{"formula": "BeCdSn2P4", "sg": "I-4", "xc": "r2SCAN", "mean atomic volume [Å³ per atom]": 22.5}